At the r²SCAN+rVV10 level, MnO4Sn (P21/c, no. 14) shows an atomic volume of 11 Å^3/atom.
At the DFT-r2SCAN level, BaF6Zr (R-3, no. 148) shows a net spin moment of 0.0 Bohr magnetons per atom.
At the r²SCAN+rVV10 level, Mn2Na2OSe2 (I4/mmm, no. 139) shows a maximal altermagnetic spin-splitting energy of 1.32 eV, a mean altermagnetic band splitting of 0.576 eV and an altermagnetic (AM) stabilisation energy ΔE = min(E_non-AM) − min(E_AM) of 0.5 meV per magnetic atom.
According to DFT-HSE06, BiCa2F7 (Fmm2, no. 42) has a theoretical bandgap of 7.0 eV.
At the r²SCAN+U level, Ag3Co2F7 (C2/m, no. 12) shows a mass per unit volume of 6.34 g/cm3 and an E_hull (compound itself excluded from the hull) of 32 meV/atom.
According to DFT-r2SCAN, CsAg2As (P4/nmm) has a heat of formation of -0.3 eV per atom.
According to r²SCAN+rVV10, CuS4Ta2Tl (P3m1, no. 156) has a theoretical bandgap of 0.0 eV.
According to r²SCAN+D4, LiOH·H2O (Pm, no. 6) (species: H2O, start: crystal) (remark: the crystal is unstable) has an energy cost of H2O loss of 0.69 eV per molecule.
At the DFT-PBE level, KO4V2 (C2/m, no. 12) shows a heat of formation of -2.2 eV per atom.
According to DFT-HSE06, Pt3S3SeTl2 (Cm, no. 8) has a theoretical E_g^dir of 1.52 eV.
According to HSEsol, BiAuSe2 (P-3m1) has a theoretical bandgap of 0.3 eV.
According to DFT-r2SCAN, CrB (I41/amd) has a mass per unit volume of 5.11 g/cm3, an E_hull (compound itself excluded from the hull) of 933 meV/atom, a cohesive energy E_c of 4.33 eV per atom and a DOS at the Fermi level of 0.49 per eV per atom. Measurements on CrB (Cmcm) find a density of 6 g/cm³.
At the DFT-HSE06 level, CsPa2RbSe6 (Fm-3m, no. 225) shows a theoretical E_g^dir of 1.56 eV.
At the DFT-r2SCAN level, F11K3Pb2 (I4/mmm, no. 139) shows an atomic volume of 19 Å^3/atom.
At the DFT-r2SCAN level, Cu5S4Sc (P2/m, no. 10) shows a heat of formation of -0.7 eV per atom.
At the DFT-r2SCAN level, CsPbTl (P1, no. 1) (spin polarization neglected) shows a mass per unit volume of 6.72 g/cm3 and a cohesive energy E_c of 2.08 eV per atom.